Computed values

Formula  Symmetry  Theory  Remark  Electron effective mass m* [m0]
ZnCdK2P2  P-6m2  TASK  -  0.15
Bi2Ca2O7  P-1  PBEsol+U  -  0.29
Ta2YLaO8  P2  DFT-r2SCAN  -  1.68
InScLuF7  Amm2  SG4  doubtful  3.95
AlCaAsO  P63mc  DFT-PBEsol  -  0.31
CdMgSrAs2O8  R3  r²SCAN+D3(BJ)  -  0.36
Zn3STe2  Imm2  DFT-r2SCAN  -  0.14
In2Au2Te3Se  P1  DFT-r2SCAN  -  0.40
AlTlLi2Se4  I-4  DFT-PBEsol  -  0.26
OsSr2O6  P-3  DFT (LDA)  doubtful  0.87
LaInF6  R-3  DFT-r2SCAN  -  0.78
ZnMgCdTe3  Cc  DFT-PBEsol  -  0.11
Ga4In2PAs5  Pmm2  AM05  doubtful: the gap is so narrow that the bands may be inverted  0.02
NaLiGeF6  P312  PBEsol+D3(BJ)  -  0.77
Mg6S5  C2/m  DFT-PBEsol  doubtful  0.29
Cd2Na4S2TeSe  Cm  TASK  -  0.22